compound & space group & system & method & remark & A_iso(²⁹Si) [MHz] & ²⁹Si anisotropic hyperfine parameter b (with A∥ = a + 2b) [MHz] \\
\hline
diamond cubic silicon & - & interstitial Cl atom, charge 0, spin 1/2, about C2 symmetry, nucleus: Si with 4 Si at 2.33 to 2.36 Å, 5.51 Å from the atom with the most spin, mean of 4 alike & PBEsol on HSE06 geometries & the cell is far too small for this state; sensitive to the k-mesh; the isotropic part lacks core polarization & -13.5 & -0.41 \\
4H-SiC & P63mc & C on Si's site next to Cl on C's site, 4H polytype, charge +2, spin 1/2, on the hexagonal site of Si and the quasi-cubic site of C, about Cs symmetry, nucleus: Si with 4 C at 1.87 to 1.92 Å, 2.8 Å from the atom with the most spin, mean of 2 alike & DD-PBE0 on HSE06 geometries & the isotropic part lacks core polarization & -17.4 & -1.57 \\